CsMnPuI6 (P312) / r²SCAN+U+rVV10 shifted to the HSE06 gap / refractive index at long wavelengths 1.82 / electronic permittivity 3.32 / refractive index at 589 nm 1.87 / birefringence at long wavelengths 0.036 / birefringence at 589 nm 0.044 / Abbe number 26